MACE-MPA-0 (machine-learned potential) run on In2GaAlN4 [Cm, monoclinic] finished: mixing energy relative to Ga3AlN4 and In3AlN4 in the Cm structure = 22.87 meV per atom